First-principles data

Ga3BNP3 (#38), V_Ga^× center (next to 1 N), 32 atoms/cell by r²SCAN => largest shift of a host atom 0.442 Å